Simulation summary

an O vacancy with added N near the interface of amorphous SiO2 on amorphous InGaZnO4, 0.8 Å into the amorphous InGaZnO4 from interface 1 / TASK (remark: one site in one model; a metastable level in HSE06; the glass itself may hold the carrier; includes a wider rearrangement of the stack; the same calculation in HSE06 missed its lab check) / transition level above valence band of amorphous InGaZnO4 (+3/+2): 2.06 eV / transition level above valence band of amorphous InGaZnO4 (+2/+1): 0.57 eV
an O vacancy with added N near the interface of amorphous Al2O3 on amorphous InGaZnO4, 2.0 Å into the amorphous Al2O3 from interface 1 / TASK (remark: one site in one model; a metastable level in HSE06; the glass itself may hold the carrier; includes a wider rearrangement of the stack; the same calculation in HSE06 missed its lab check) / transition level above valence band of amorphous InGaZnO4 (+1/0): 0.42 eV / transition level above valence band of amorphous InGaZnO4 (0/-1): 0.39 eV